compound & space group & case & method & surface energy per unit area [J m⁻²] \\
\hline
KPbAs & Pnma & (001) surface & r2SCAN+rVV10 & 0.3 \\